Calculated properties

* interstitial hydrogen near the interface between amorphous HfO₂ and the underlying amorphous SiO₂, 0.4 Å into the amorphous SiO2 from interface 2, bonded to 1 O at charge +1, bonded to 1 Si at charge -1: TASK (remark: one site in one model; shallow levels aren't counted; its depth differs with its charge) q(EF = E_VBM), a-HfO₂ 1 e, most stable charge state when EF lies at the CBM of a-HfO₂ -1 e
* missing O atom near the interface of amorphous HfO₂ with amorphous Al₂O₃, 5.2 Å into the amorphous HfO2 from interface 2, at a site bonded to 4 Hf: HISS (remark: one site in one model; shallow levels aren't counted; a lower structure may be missing) q(EF = E_VBM), a-HfO₂ 2 e, most stable charge state when EF lies at the CBM of a-HfO₂ -2 e